bare Cu(111), (cyclopentadienyl)tris(dimethylamido)hafnium adsorbed on a full inhibitor layer of ethanethiol (bound by EtSH → C2H5S* + ½ H2; 6.1 per nm²), 1.48 nm² cell, gas at 10 Pa by transition-state theory on r2SCAN+rVV10 (remark: not checked against measurements; with estimated vibrations) -> log10 of the equilibrium fractional coverage by the intact molecule at 250 °C, ignoring reactions -11.0
monoclinic (P21/c) Hf0.25Zr0.75O2 with uncompensated vacancies on 1.56% of the O sites, stress-free, one quasi-random Zr24Hf8O63 cell by HSE06 (remark: not checked against measurements) -> pseudocubic lattice parameter, shortest axis 5.144 Å, intermediate pseudocubic lattice constant 5.192 Å, longest cell edge in the pseudocubic setting 5.313 Å
amorphous SiO2 surface with a free OH density of 1.4 nm⁻², one impact of a neutral 25 eV Ar atom, perpendicular impact on a slab at 0 K, lateral offsets of 0.34 Å from O lying 0.6 Å below the uppermost host atom and 1.46 Å from Si lying 1.2 Å below it, depth negative above that atom by r2SCAN molecular dynamics (remark: the total energy wasn't well conserved; one trajectory, not a mean; a learned potential made the glass) -> E_kin of the slab at 1.2 fs 0.00 eV, E_kin of the slab at 7.1 fs 0.00 eV, E_kin of the slab at 13.1 fs 0.09 eV, E_kin of the slab at 19.8 fs 3.45 eV, E_kin of the slab at 21.3 fs 5.62 eV, E_kin of the slab at 32 fs 11.48 eV
α-AlF3(01-12) at its fivefold site, reaction Al* + 3 F* + HI(g) → Al vacancy + AlF2I(g) + HF(g) at a top Al atom (originally bonded to 5 F), 1.92 nm² cell by RPBE//r2SCAN+rVV10 (remark: r2SCAN+rVV10 missed its lab check on which materials etch) -> overall energy of reaction per atom etched 3.51 eV
cubic Ir (iridium) (space group Fm-3m), tensile loading in the [210] direction, uniaxial stress state by RPBE (remark: the same calculation in r2SCAN missed its lab check; in r2SCAN an instability sets in before the peak) -> ideal strength in tension (first peak of the true stress vs. strain curve) 29.1 GPa
an isolated pair of neutral Cs and Bi atoms, lowest electronic state found, spin-unrestricted by scalar-relativistic r2SCAN -> spin-squared expectation value ⟨S²⟩ at 1.5 Å 0.00, spin-squared expectation value ⟨S²⟩ at 1.6 Å 0.00, spin-squared expectation value ⟨S²⟩ at 1.8 Å 0.00, spin-squared expectation value ⟨S²⟩ at 2 Å 0.00, spin-squared expectation value ⟨S²⟩ at 2.2 Å 0.00, spin-squared expectation value ⟨S²⟩ at 2.4 Å 0.00
amorphous 1:2:1 indium-gallium-zinc oxide, O atom (neighbours Zn at 2.05 Å (which has 4 O), Zn at 2.07 Å (4 O), In at 2.15 Å (4 O), In at 2.17 Å (5 O); 2.92 Å from the defect) at an O vacancy (charge +1; the missing O was bonded to 3 In and 1 Ga; nearest metals In at 2.4 Å, In at 2.4 Å, In at 2.6 Å, Ga at 2.9 Å and Zn at 3.1 Å) by HSE06 on r2SCAN geometries (remark: a learned potential made the glass; it may ionize in a larger cell; this form is never the stable one in HSE06) -> s-channel spin population in the atom's projector augmented-wave sphere 0.012 electrons, p-orbital spin population in the atom's PAW sphere 0.071 electrons
Ru(0001) (clean surface), reaction RuO4 → RuO3* + O* at a full inhibitor layer of ethanol (bound by EtOH → C2H5O* + ½ H2; 5.7 per nm²), less one molecule per cell,, 10 Pa gas pressure, 1.57 nm² cell by transition-state theory on optB88-vdW//r2SCAN+rVV10 (remark: not checked against measurements; an unconfirmed saddle; other bonds change too; the adsorbed precursor is ionized, so this holds only at about one per cell; the inhibitors move aside, over an unknown barrier; with estimated vibrations) -> log10(net TOF / s⁻¹) at 150 °C, without competing reactions 4.3, log10(net TOF / s⁻¹) at 250 °C, without competing reactions 4.3, log10(net TOF / s⁻¹) at 350 °C, without competing reactions 4.2
elementary step CF2C(O)CC(CF3)O* + * → CF3C(O)CC(CF)O* + F* on θ-CuAl2(001) with Al termination by optB88-vdW//rev-vdW-DF2 (remark: not checked against measurements; the surface itself rearranges) -> ΔrE for separately adsorbed species -1.87 eV
gaseous GeH2F2, name: difluorogermane by r2SCAN-D4//ωB97X-D3(BJ) (remark: not checked against measurements) -> ionization energy (adiabatic) 11.91 eV, EA_adiab 0.27 eV, first VDE of the corresponding monoanion 2.51 eV
bare NiSi(010), in the setting Pnma, whose b is the shortest axis, Cl atom (in ClSi; bonded to Si) of reacted SiCl2 (split into ClSi (on Ni and Si) and Cl (on Si)), coverage 0.89 per nm² by RPBE ΔSCF on r2SCAN+rVV10 geometries (remark: its lab check passed, but had no case like this; the thin slab distorts; the surface is metastable, as it has a lower form; other products may be lower) -> chlorine 2p3/2 electron binding energy below the Fermi level after calibration against a single experimental peak 198.56 eV
elementary step W(CH3)Cl5* + H* → WCl5* + CH4* on W(110) by optB88-vdW//rev-vdW-DF2 (remark: the same calculation in rev-vdW-DF2 missed its lab check; the path may rise further; the barrier may be far too high, as the path may not begin at the reactant's lowest pose; only an estimate, as no saddle converged) -> activation energy relative to the separately adsorbed reactants 0.24 eV